First-principles data

Within r²SCAN+rVV10, V- and N-doped o-HfO2 (Pca2₁), V on 12.5% of cation sites and N on 6.25% of anion sites (stress-free, one quasi-random Hf28V4O60N4 cell) is found to have an average Z*_Born(V) of 4.64 e, an average Z*_Born(Hf) of 5.32 e, an average Z*_Born(O) of -2.63 e and an average Z*_Born(N) of -2.34 e.